First-principles data

When the gas-phase dissociation ZnHPh → ZnH + Ph is calculated with r2SCAN-D4//ωB97X-D3(BJ) (remark: not checked against measurements), the bond dissociation energy at 0 K is 3.26 eV.
We ran PBE0-D3(BJ)//ωB97X-D3(BJ) on the gas-phase abstraction Pt(MeCp)(CH3)3 + CH3 → Pt(cyclo[C(CH2)CHCHCHCH])(CH3)3 + CH4 (remark: the same calculation in ωB97M-V missed its lab check on activation energies) and found that its activation enthalpy at 298 K (from separated reactants, doublet path) is 25.7 kJ/mol.
When a Zn atom (bonded to 4 O; 3.91 Å from the defect) at interstitial H (charge -1; as a hydroxyl; nearest metals Ga at 2.4 Å, Zn at 2.6 Å, Zn at 2.8 Å, In at 2.9 Å and Ga at 3.0 Å) in amorphous In-Ga-Zn-O (In:Ga:Zn = 4:2:3) is calculated with HSE06 on r2SCAN geometries (remark: such values missed their lab check; a learned potential made the glass; metals trap two of the electrons, and in HSE06 such forms are almost never as stable as charge +1), the quadrupole coupling C_Q of ⁶⁷Zn is -14.2 MHz.
When the substitutional-interstitial Cu-H pair (Cu on the Al site) in Al in Fm-3m, No. 225 (4.40 Å pair in a 108-site cell, 1 host atom common to both first shells, H–Al coordination number 4) is calculated with r²SCAN (remark: not checked against measurements), the binding energy (positive if they attract) is 0.016 eV.
When the gas-phase dissociation CuCl(PH3)⁻ → Cu(PH3)⁻ (as loosely held pieces) + Cl is calculated with ωB97M-V//ωB97X-D3(BJ) (remark: not checked against measurements), the dissociation energy at 0 K is 4.26 eV.
When the initial uptake of MoCl5 after the inhibitor pyridine (100 Pa; a layer with a one-molecule gap in each cell wherever it stays) on bare Mo(110) vs. a-HfO2 (6.7 OH/nm²) (precursor pressure at the surface 10 Pa) is calculated with transition-state theory on optB88-vdW//r2SCAN+rVV10 (no better than guessing on published processes) (remark: r2SCAN+rVV10 missed its lab check on sticking probabilities; first steps on ideal surfaces, not a film's selectivity; one patch of a glass that a learned potential made; the limits are for a further step that takes 1 s or no time; this approach missed its lab check on selectivity; uptake on HfO2 may be too high; uptake on Mo(110) may be too high), the lower limit of log10 of the uptake rate on Mo(110) over that on HfO2 (550 °C) is -2.6 and the upper limit of log10 of the uptake rate on Mo(110) over that on HfO2 (550 °C) is 0.0.
We ran r2SCAN+rVV10 on the band of the Si-N stretch of NH2 bonded to Si (mixed with the motion of the slab's own bonds; one mode per cell) at the reacting site before the step N-H* + SiMe3(NMe2) → N-SiMe3* + HNMe2 on Si(100)-(2×1) with coadsorbed NH2 and H (one pair per dimer, all NH2 along one edge of the dimer row) (in-plane cell area of 1.2 nm²) and found that its harmonic wavenumber is 803 cm-1 and its harmonic wavenumber with D in place of H is 761 cm-1.
We ran r2SCAN-D4//ωB97X-D3(BJ) on the exit-channel complex of the gas-phase TaF5 + AlI3 → TaF4I + AlFI2 ligand exchange (spin multiplicity 1) (remark: not checked against measurements) and found that its enthalpy at 298 K relative to the separated reactants is -123.8 kJ/mol.
When the gas-phase DEA reaction SiH3(NH2) + e⁻ → SiH2(NH2)⁻ + H is calculated with PBE0-D3(BJ)//ωB97X-D3(BJ) (remark: not checked against measurements), the thermochemical threshold energy at 0 K is 2.77 eV.
When hafnium substituting for gallium at the 180-degree domain wall on (10-10) in wurtzite GaN (inversion boundary IDB* with zigzag structure, defect with q = +1, periodic wall area 99 Å² per defect, wall moved without bending) is calculated with r2SCAN on r2SCAN+rVV10 geometries (remark: not checked against measurements), the barrier for the same area of wall without the defect is 3.418 eV.
When F⁻ production by DEA to gas-phase TeF3 with TeF2 as the neutral fragment is calculated with PBE0-D3(BJ)//ωB97X-D3(BJ) (remark: not checked against measurements), the thermochemical threshold energy at 0 K is 0.04 eV.
We ran HSE06 on r2SCAN geometries on an H atom (of a hydroxyl; nearest O at 0.993 and 1.77 Å; its O has Zn at 2.01 Å (which has 4 O), In at 2.29 Å (6 O), In at 2.40 Å (5 O)) at interstitial H (charge +1; as a hydroxyl; nearest metals Zn at 2.3 Å, Zn at 2.3 Å, In at 2.6 Å, Ga at 2.8 Å and In at 3.0 Å) in amorphous In-Ga-Zn-O (In:Ga:Zn = 2:1:1) (remark: such values missed their lab check, which had only other elements; a learned potential made the glass) and found that its quadrupole coupling C_Q of ²H is 0.215 MHz and its field-gradient asymmetry η is 0.03.
We ran RPBE//rev-vdW-DF2 on an adlayer of atomic I on Al/Sc-terminated Al3Sc(111) (1.16 nm² cell) (remark: not checked against measurements) and found that its mean formation energy per adsorbate (0.9 per nm², against I2(g)) is -1.52 eV, its mean formation energy per adsorbate (1.7 per nm², against I2(g)) is -1.52 eV, its mean formation energy per adsorbate (2.6 per nm², against I2(g)) is -1.49 eV, its mean formation energy per adsorbate (3.4 per nm², against I2(g)) is -1.47 eV, its mean formation energy per adsorbate (4.3 per nm², against I2(g)) is -1.37 eV and its mean formation energy per adsorbate (5.2 per nm², against I2(g)) is -1.30 eV.
When the dissociation of FeOF2 into FeF2 and O in the gas phase is calculated with CCSD(T)//ωB97X-D3(BJ) (remark: not checked against measurements; some of this molecule's thresholds have a large triples correction), the bond dissociation energy at 0 K is 2.38 eV.
When the Σ11 (554)/(-1-18)[1-10] asymmetric tilt grain boundary in bcc Nb is calculated with r²SCAN (remark: not checked against measurements), the work of separation to the crystal's plain, relaxed faces is 3.83 J/m² and the work of cleaving the perfect crystal on the boundary's planes is 5.07 J/m².
When gaseous Ti(MeCp)Cl3⁺ (doublet, cation of: trichloro(methylcyclopentadienyl)titanium) is calculated with ωB97X-D3(BJ), the lowest Hirshfeld spin population on one Cl atom is 0.01 and the highest Hirshfeld spin population on one Cl atom is 0.11.
When an isolated neutral Cu–Sn atom pair (lowest state found, E(AB) − E(A) − E(B)) is calculated with scalar-relativistic Hartree-Fock (remark: not checked against measurements), the interaction energy (0.3 Å apart) is 8996.6 eV, the interaction energy (0.35 Å apart) is 6040.4 eV, the interaction energy (0.4 Å apart) is 4224.1 eV, the interaction energy (0.45 Å apart) is 3038.7 eV, the interaction energy (0.5 Å apart) is 2165.5 eV and the interaction energy (0.6 Å apart) is 1154.2 eV.
We ran B3LYP-D4/C-PCM on the second transition state in the aqueous cleavage of the Si-O bond of Si(OH)3-OPO(OH)2 (a cluster model of phosphosilicate glass) by water (helped by H3PO4) (3 further explicit waters, etchant at 1 mol/L, associative path; at this point: H transfer) and found that its Si-O distance (bond to the leaving group) is 1.836 Å and its magnitude of the imaginary frequency is 436 cm-1.
We ran r2SCAN + SOC on MgCu4In in F-43m, No. 216 (relaxed using the r2SCAN functional) and found that its mean Fermi velocity is 8.23 ×10⁵ m/s.
When the gas-phase reaction Si(nPr)(OMe)3 + HF → Si(nPr)F(OMe)2 + MeOH is calculated with CCSD(T)//PBE0-D3(BJ) (remark: not checked against measurements), the reaction enthalpy at 298 K is -40.7 kJ/mol.
When LaIrGe3 in I4mm, No. 107 (relaxed using the r2SCAN functional) is calculated with r2SCAN + SOC + Boltzmann transport with a constant mean free path (remark: the same calculation in r2SCAN missed its lab check), the ordinary weak-field Hall coefficient at 295 K (negative if electron-like) (field along a) is 1.29 ×10⁻¹⁰ m³/C, the ordinary weak-field Hall coefficient at 295 K (negative if electron-like) (field along c) is 2.50 ×10⁻¹⁰ m³/C and the ordinary weak-field Hall coefficient at 295 K (negative if electron-like) (averaged over directions) is 1.69 ×10⁻¹⁰ m³/C.
We ran r2SCAN+rVV10//rev-vdW-DF2 on the reaction Si(CH3)2(N(C(CH3)(NCH(CH3)2))(CH(CH3)2))* → iPr-amd* + Si(CH3)2* on Cu(111) (iPr-amd: N,N'-diisopropylacetamidinate) (remark: not checked against measurements) and found that its reaction energy (each species adsorbed separately) is 0.28 eV.
We ran HSE on a Si atom (bonded to 3 Si at 2.35 to 2.41 Å; 3.5 Å from the defect's centre; 8.4 Å into the Si from the interface) at a Si vacancy (charge -2; 6.7 Å into the Si from the interface) in a stack of SiO2 on (110)-oriented Si (remark: one small model of the interface) and found that its intrinsic-atomic-orbital (IAO) charge of Si (ground state) is -0.11 e.
When Ru on W's site in amorphous W39Si23N38 (mean over sites) is calculated with PBEsol on r2SCAN geometries (remark: not checked against measurements; a learned potential made the glass; sites were chosen for an easy hop of the host's atom), the barrier to hop into a neighbouring W vacancy is 1.18 eV.
We ran transition-state theory on optB88-vdW//r2SCAN+rVV10 on HfCl4 adsorbed on a full inhibitor layer of ethanethiol (bound by EtSH → C2H5S* + ½ H2; 6.3 per nm²) on bare Ru(0001) (1.57 nm² cell) (remark: not checked against measurements; with estimated vibrations) and found that its log10 of the rate constant of molecular desorption in s⁻¹ (150 °C) is 12.7.
We ran ωB97M-V//ωB97X-D3(BJ) on the gas-phase dissociative ionization e⁻ + RuCp(CO)2 → RuCp(CO)⁺ + CO + 2 e⁻ (remark: not checked against measurements; far from the other functionals) and found that its thermochemical threshold energy at 0 K is 8.51 eV.
When an O atom (bonded to 4 Zn; 3.51 Å from the defect) at an O vacancy holding one H (charge +1; as H on metal; the missing O was bonded to 4 Zn; nearest metals Zn at 1.7 Å, Zn at 2.1 Å, Zn at 2.8 Å, Zn at 3.2 Å and Zn at 3.6 Å) in amorphous gallium zinc oxide with an atomic Ga:Zn ratio of 1:5 is calculated with r²SCAN (remark: such values missed their lab check; a learned potential made the glass; includes a lasting rearrangement of the glass), the quadrupole coupling C_Q of ¹⁷O is -2.85 MHz and the field-gradient asymmetry η is 0.47.
We ran ωB97X-V on the gas-phase oxidative-addition TS for NiCl2 + NH3 → NiH(NH2)Cl2 (on the singlet surface) and found that its magnitude of the imaginary frequency is 519 cm-1 and its total Hirshfeld charge on the first reactant's atoms is -0.13 e.
When the B_Si–V_C complex in 4H-SiC in P6_3mc, No. 186 (4H polytype, charge 0, spin 1/2, on the hexagonal site of C and the quasi-cubic site of Si, about Cs symmetry, nucleus: Si with 4 C at 1.88 Å, 3.04 Å from the atom with the most spin, mean of 2 alike) is calculated with PBEsol on HSE06 geometries, the net spin on the atom (in its Voronoi cell) is 0.019 electrons.
We ran transition-state theory on rev-vdW-DF2//r2SCAN+rVV10 on the reaction C6H6N* + H2 → aniline + H* at a full inhibitor layer of aniline (bound by aniline → C6H6N* + ½ H2; 2.0 per nm²) on bare W(110) (1.48 nm² cell, gas at 10 Pa) (remark: r2SCAN+rVV10 missed its lab check on layers' densities and losses) and found that its Arrhenius activation energy of desorption of the gaseous product (250 °C) is 2.81 eV and its log10 of the rate constant of desorption of the gaseous product in s⁻¹ (250 °C) is -6.8.
When a Ga atom (neighbours O at 1.83, 1.84, 1.85 and 1.85 Å; nearest metal Ga at 2.85 Å; 4.64 Å from the defect) at an O vacancy (charge +1; the missing O was bonded to 3 Ga; nearest metals Ga at 1.7 Å, Ga at 1.8 Å, Ga at 2.3 Å, Ga at 2.7 Å and Ga at 3.4 Å) in amorphous indium gallium oxide with an atomic In:Ga ratio of 1:5 is calculated with r²SCAN (remark: not checked against measurements; a learned potential made the glass; the structure isn't a minimum in HSE06; this method's Ga and In couplings were 30 to 70% too small in two measured radicals; the isotropic part lacks core polarization; this form is never the stable one in HSE06), the isotropic ⁶⁹Ga hyperfine coupling is 50.9 MHz, the principal ⁶⁹Ga hyperfine value (smallest in size) is 48.7 MHz, the principal ⁶⁹Ga hyperfine value (middle in size) is 48.9 MHz and the principal ⁶⁹Ga hyperfine value (largest in size) is 55.3 MHz.
When the gas-phase dissociation imidazole⁺ → C3H3N2 (SMILES C1=CN=C[N]1) + H⁺ is calculated with ωB97M-V//ωB97X-D3(BJ) (remark: not checked against measurements), the dissociation energy at 0 K is 8.85 eV.